Simulation summary

Ca6O8Pd (Fm-3m, #225), 600 K by r2SCAN → frequency below which heat is carried in 100 nm grains (50%) 100 cm-1, frequency below which heat is carried in 100 nm grains (90%) 275 cm-1
F6MgNi (R-3, #148) by r2SCAN+U → rms displacement at 298 K (Mg, c) 0.085 Å, rms displacement at 298 K (Mg, perpendicular to c) 0.088 Å, rms displacement at 298 K (Ni, c) 0.069 Å, rms displacement at 298 K (Ni, perpendicular to c) 0.074 Å, rms displacement at 298 K (F, c) 0.105 Å, rms displacement at 298 K (F, perpendicular to c) 0.102 Å
hcp nickel (P63/mmc, #194), 300 K by r2SCAN (remark: metallic, and in good metals electrons carry most of the heat; the lattice part leaves out scattering by electrons, so may be too high) → electronic thermal conductivity by Wiedemann Franz at 300 K (PBEsol) 310 W/(m K), lattice thermal conductivity (a) 23 W/(m K), lattice thermal conductivity (b) 23 W/(m K), lattice thermal conductivity (c) 16 W/(m K) [measured: Ni (Fm-3m): thermal conductivity = 0.9 W/(cm K) (at 273 or 293 K), thermal conductivity = 91 W/(m K) (300 K, 99.8% pure)]
Au3O2Rb5 (Pbam, #55) by r2SCAN+rVV10 → mean phonon frequency (Rb) 76 cm-1, mean phonon frequency (Au) 56 cm-1, mean phonon frequency (O) 341 cm-1
Na2Zn(SeO4)2·2H2O (P-1, #2), 300 K by r2SCAN → lattice thermal conductivity within one 100 nm grain (a) 1.8 W/(m K), lattice thermal conductivity within one 100 nm grain (b) 1.5 W/(m K), lattice thermal conductivity within one 100 nm grain (c) 1.1 W/(m K)
NaP2 (C2/m), at 600 K by r2SCAN → lattice thermal conductivity 1.5 W/(m K), isotopically pure lattice thermal conductivity 1.5 W/(m K), lattice thermal conductivity in 100 nm grains 1.4 W/(m K), lattice thermal diffusivity 0.80 mm²/s, isochoric heat capacity 1.88 MJ/(m³ K), heat capacity weighted anharmonic linewidth percent of frequency 7.5
Mg2TeSe (I-42d) by r2SCAN+rVV10 and r2SCAN → largest longitudinal e 0.22 C/m², largest longitudinal d 5.1 pC/N, largest shear d 8.9 pC/N, size of hydrostatic d 0.0 pC/N, largest longitudinal g 79.6 mV m/N, largest thickness coupling k2 1.1 %
Bi2MgO6 (P42/mnm), O 1s core level, reference: IrO2, in space group 136 by r2SCAN → binding energy from the valence band top 527.54 eV, binding energy shift -2.46 eV, initial state part of the shift -2.97 eV, screening part of the shift 0.51 eV
H7Na3Ru (P42/mnm, #136) by r2SCAN → electronic permittivity 3.20, ionic permittivity 5.88, refractive index 1.79, birefringence 0.020, reflectance below the gap 0.080, electronic polarisability 11.9 Å³ per formula unit
rubidium germanium chloride (P21/m, #11), holes in the valence band by r2SCAN with spin–orbit coupling → Seebeck coefficient at 300 K (doping 1e+18 per cm³) 701 μV/K, Seebeck coefficient at 300 K (doping 1e+19 per cm³) 503 μV/K, Seebeck coefficient at 300 K (doping 1e+20 per cm³) 306 μV/K, Seebeck coefficient at 300 K (doping 1e+21 per cm³) 119 μV/K
BaNbS6Ta (P3, #143) by r2SCAN+rVV10 and r2SCAN → strongest infrared line 254 cm-1, strongest infrared line's intensity 1237 km/mol, total infrared intensity 4992 km/mol, highest polar longitudinal frequency 406 cm-1
Ca5O6Sr (C2/m, #12), 300 K by r2SCAN → frequency below which heat is carried in 100 nm grains (50%) 111 cm-1, frequency below which heat is carried in 100 nm grains (90%) 258 cm-1